Simulation summary

Sc2CF2 in Cmce by r2SCAN+rVV10 → density 3.58 g/cc, E$_{coh}$ 6.29 eV atom⁻¹